Cl diffusion along the coincidence interface of Cu(111) with two sheets of graphene, matched at 12:13 surface cells, rotated by 16.1°, graphene strained by -1.5% and -1.5% by RPBE+D4 (remark: the same calculation in r2SCAN missed its lab check; an idealized interface) => Cl_Cu–V_Cu pair migration barrier along [-101] 0.73 eV, Cl_Cu–V_Cu pair migration barrier along [1-21] 0.73 eV, Cl interstitial/interstitialcy migration energy, [-101] direction 0.20 eV, Cl interstitial/interstitialcy migration energy, [1-21] direction 0.20 eV